Calculated properties

SrMg2P2 in P-3m1 / r2SCAN / bulk modulus B0 59 GPa